Calculated properties

| Crystal | Space group | Case | Theory | Volume per atom [Å³/atom] |
|---|---|---|---|---|
| rhombohedral B₂PSb | R3m | +3% (0001) biaxial strain | r2SCAN | 15.6 |
| orthorhombic HgAs₂ | Fmmm | - | r2SCAN | 25.9 |